Computed values

combined attack by HF(aq) and H3O⁺(aq) on the SiON model cluster Si(NHSiH3)(OSiH3)(OH)-NHSiH3 with rupture of the Si–N bond (associative mechanism, 3 additional explicit waters, preformed etchant complex at 1 mol/L) was studied in PBE0-D3(BJ)/SMD//B3LYP-D4 (remark: this method missed its lab check; no saddle was found, so a constrained structure stands in for it), where its ΔG‡ for Si-N bond cleavage via TS3 measured from the separated reactants at 25 °C equals -1.5 kJ mol⁻¹.
Within HSE06, IrIn2 (space group Fddd) (r2SCAN structure, axes a < b < c) is found to have a Sharvin conductance per unit area through the (001) plane of 0.494 ×10¹⁵ S/m², a Sharvin conductance per unit area through the (100) plane of 0.590 ×10¹⁵ S/m², a Sharvin conductance per unit area through the (010) plane of 0.473 ×10¹⁵ S/m², a Sharvin conductance per unit area through the (110) plane of 0.552 ×10¹⁵ S/m², a Sharvin conductance per unit area through the (101) plane of 0.582 ×10¹⁵ S/m² and a Sharvin conductance per unit area through the (011) plane of 0.479 ×10¹⁵ S/m².
Within ωB97X-D3(BJ), gaseous InH3(NH3)⁺ (doublet, in loosely held pieces, cation of: amminetrihydridoindium) is found to have a zero point energy (ZPE) of 1.628 eV, a minimum harmonic frequency ω_min of 38 cm^-1 and a highest harmonic frequency of 3543 cm^-1.
Within ωB97M-V//ωB97X-D3(BJ), the gas-phase dissociation AlMe(AsH3)⁻ → Al(AsH3)⁻ + CH3 (remark: not checked against measurements; more diffuse functions might bind the anion more; the ion is at best metastable) is found to have a ΔE of dissociation at 0 K of 2.57 eV.
Within scalar-relativistic Hartree-Fock, an isolated pair of neutral Bi atoms (lowest electronic state found, relative to the separate atoms) (remark: not checked against measurements) is found to have an energy relative to the separated atoms at R = 1 Å of 477.8 eV and an energy relative to the separated atoms at R = 1.1 Å of 307.3 eV.
gaseous PCl2(OEt)⁺ (doublet, cation of: dichloro(ethoxy)phosphine) was studied in ωB97X-D3(BJ), where its zero point energy (ZPE) equals 2.063 eV.
Within HSE06-D3(BJ)//r2SCAN+rVV10, the reaction Zn(C2H5)* + Cl* → Zn vacancy + ZnCl(C2H5)(g) at a top Zn atom (originally bonded to 4 Cl) on (100)-oriented δ-ZnCl2 surface (1.82 nm² slab cell) (remark: not checked against measurements) is found to have an E_des of the etch product of 1.85 eV.
Within r2SCAN+rVV10, the reaction Si-H + H2S → Si-SH + H2 of one molecule with one Si-H bond in amorphous hydrogenated silicon nitride (SiN:H) with 20 atomic percent hydrogen (simulation cell Si44N62H26) (at one 1.48 Å bond picked as typical, with the attacked Si bonded to 1 H and 3 N, and the leaving H to 1 Si, before the molecule comes) (remark: the glass is a bond-switching model) is found to have a Bader charge on the attacked Si atom of 2.98 e and a partial charge (Bader) on the leaving H of -0.68 e.
the intermediate in the aqueous cleavage of the Si-N bond of Si(NH2)2(OH)-NHSiH3 (a cluster model of silicon nitride) by OH⁻ (no further explicit waters, etchant at 1 mol/L, associative path; at this point: adduct) was studied in B3LYP-D4/C-PCM, where its r(Si–N_leaving) equals 1.772 Å.
The reaction Ru(cymene)(chd) → Ru(cymene)* + chd* (Ru(cymene)(chd) = (1,3-cyclohexadiene)(p-cymene)ruthenium) on bare (0001) face of ruthenium (cell footprint 1.01 nm², gas pressure set to 10 Pa) was studied in transition-state theory on rev-vdW-DF2//r2SCAN+rVV10 (remark: this method missed its lab check on sticking probabilities; a higher saddle may lie on the way; crowded by its periodic images; the adsorbed molecule has a nearly broken bond), where its Arrhenius activation energy of the surface reaction starting from the adsorbed state at 250 °C equals 0.44 eV and its decadic logarithm of the rate coefficient in s⁻¹ for reaction out of the adsorbed state at 250 °C equals 8.4.
Within r2SCAN on r2SCAN+rVV10 geometries, Sc in place of Al paired with O in place of N at the 180° domain wall on (10-10) in wurtzite AlN (the zigzag inversion boundary IDB*, charge +1, defect at (0.333, 0.667, 0) and (0.333, 0.667, 0.5) of the non-polar parent's cell, one defect per 93 Å² of wall, wall moving held flat) (remark: not checked against measurements; uncorrected for its images' field, which can attract the wall) is found to have a migration barrier for the domain-wall step through the defect, easier direction of 3.026 eV, a domain-wall step barrier through the defect, harder direction of 3.547 eV, an Ea for domain-wall motion past the defect (overall, easy direction) of 3.376 eV and an overall activation energy for the domain wall to cross the defect, harder direction of 3.552 eV.
Within ωB97M-V//ωB97X-D3(BJ), the gas-phase dissociative ionization e⁻ + ZrCl3(OSiMe3) → ZrCl2(OSiMe3) + Cl⁺ + 2 e⁻ (remark: not checked against measurements) is found to have an Eth (thermochemical, 0 K) of 18.00 eV.
Within PBEsol, the band of the symmetric Mo-O stretch of O bonded to Mo (one mode per cell) at the reacting site after the step O-H* + MoO2Cl2 → O-MoO2Cl* + HCl on hydroxylated MgO(111), with 13.1 bridging OH per nm² (0.9 nm² per periodic cell) (remark: such values missed their lab check in r2SCAN+rVV10; the product may have lower forms) is found to have a harmonic wavenumber of 956 cm^-1.
Within r2SCAN with HSE06 band edges, a substitutional palladium impurity at the hafnium site (Pd_Hf) in m-HfO2 (remark: less sure for a partly filled d or f shell; the host's gap may be too narrow) is found to have a triple acceptor level (-3/-2) above Ev of 4.32 eV and a triple acceptor level (-3/-2) below Ec of 1.36 eV.
H3O⁺-assisted Ge–O cleavage by aqueous HF in Ge(OH)3-OSiH3 (a cluster model of oxidized SiGe) (associative mechanism, 3 additional explicit waters, preformed etchant complex at 1 mol/L) was studied in ωB97M-V/SMD//B3LYP-D4 (remark: this method missed its lab check), where its reactant-complex free energy at 25 °C, referenced to the free reactants equals 28.5 kJ mol⁻¹, its first transition-state free energy with respect to infinitely separated reactants (germanium–fluorine bond formation and hydrogen transfer, 25 °C) equals 38.5 kJ mol⁻¹, its G_rel of the 1st intermediate (adduct, T = 25 °C, referenced to separated reactants) equals 29.4 kJ mol⁻¹, its Gibbs free energy of the second intermediate (adduct) relative to the separated reactants at 25 °C equals 18.9 kJ mol⁻¹, its ΔG‡ for Ge-O bond cleavage via TS3 measured from the separated reactants at 25 °C equals 24.9 kJ mol⁻¹ and its relative free energy of the product complex (PC) at 25 °C, with the sum of the isolated reactants set to zero equals 23.9 kJ mol⁻¹.
An isolated 0.62 nm thick (100) slab of Ag (space group Fm-3m, no. 225) (3 monolayers) was studied in RPBE on rescaled r2SCAN geometries (remark: this method missed its lab check on elements' work functions), where its work function Φ equals 4.06 eV.
Within RPBE, W at the Rh(111)/TiN(111) coincidence interface with N-terminated TiN (solute coverage 1 atom per 1.00 nm², 16:13 coincidence cell, 13.9° rotation, TiN strained -0.4% and -0.4%) (remark: not checked against measurements; an idealized interface, with no sites tried inside the TiN) is found to have an energy change on moving the solute from a substitutional site in bulk Rh to the most stable segregation site of -0.28 eV.
SiIOCH(CH2N(CH3)2)(CH3) on the Ni-terminated δ-Ni2Si(100) surface (b < a < c) was studied in rev-vdW-DF2, where its d_C–O of the adsorbed species equals 1.46 Å, its d_O–Si of the adsorbed species equals 1.66 Å and its d_Si–I of the adsorbed species equals 2.76 Å.
Within DD-r2SCAN, a vacant gallium site (Va_Ga) in β-Ga2O3 (space group C2/m, no. 12) (on Ga bonded to 4 O at 1.84 Å on average, magnetization 3 μB per cell at charge +2 and 2 μB per cell at charge +1) (remark: the same atoms are lower as another defect; the spin is unsure) is found to have a double donor level (+1/+2) above Ev of 1.09 eV and a double donor level (+1/+2) below Ec of 4.45 eV.
Within transition-state theory on PBE0-D3(BJ), the gas-phase reaction Ta(iPr)F4 → TaHF4 + propene (remark: not checked against measurements) is found to have a decadic logarithm of k∞ in s⁻¹ at a temperature of 200 °C of -3.3, a decadic logarithm of k∞ in s⁻¹ at a temperature of 300 °C of -0.5 and a decadic logarithm of k∞ in s⁻¹ at a temperature of 400 °C of 1.4.
Within HSE06, near-interface oxygen vacancy in a-ZrO2/a-Al2O3 (d = 3.1 Å from interface 2 into a-Al2O3, local coordination 3 × Al) (remark: one site in one model) is found to have a net spin magnetic moment in charge state +1 of 1 Bohr magnetons, a nearest Al–Al spacing across the vacancy for q = +1 of 3.12 Å and a largest atomic Hirshfeld spin population, on Al, charge state +1 of 0.33 Bohr magnetons.
MoOCl/MoSi2(110) (tetragonal phase, Mo/Si-terminated) was studied in detailed balance with unit sticking on RPBE//rev-vdW-DF2 (remark: the same calculation in rev-vdW-DF2 missed its lab check on binding energies), where its lg(k_des/s⁻¹) at T = 200 °C equals -23.9, its lg(k_des/s⁻¹) at T = 300 °C equals -16.5 and its lg(k_des/s⁻¹) at T = 400 °C equals -11.3.
Within DD-PBE0 + transition-state theory with r2SCAN prefactors, H_i defect in amorphous Ga-Zn oxide, cation ratio Ga:Zn = 5:1 (number of atoms: 174, sample index: 7) (remark: a learned potential made the glass; the activation energy is too high, to judge by measurements) is found to have an Arrhenius Ea of defect diffusivity D, charge +1, 100–400 °C of 1.17 eV and a log₁₀(D₀ / cm² s⁻¹) for charge state +1, 100–400 °C of -1.5.
Within a collision-limit estimate on ωB97M-V//PBE0-D3(BJ), the gas-phase reaction ZrCl2 → ZrCl + Cl (remark: not checked against measurements; a ground state's spin is unsure; spin-orbit coupling is treated only roughly) is found to have a log10 of the upper limit to the high-pressure-limit rate constant (s⁻¹) at 200 °C of -41.8, a log10 of the upper limit to the high-pressure-limit rate constant (s⁻¹) at 300 °C of -31.7 and a log10 of the upper limit to the high-pressure-limit rate constant (s⁻¹) at 400 °C of -24.7.